DFT-PBEsol predicts that neutral Vac_C (site 1 of 4) in NbTi₅C₆ [P2/m] (supercell size: 24 atoms) has a mean density of states in a window of roughly ±0.4 eV centred on EF of 0.278 states/eV per atom. WC predicts that neutral Vac_Pd in SrPd₂ZnGa [I4̄m2] (supercell size: 25 atoms) has a mean density of states in a window of roughly ±0.4 eV centred on EF of 0.453 states/eV per atom.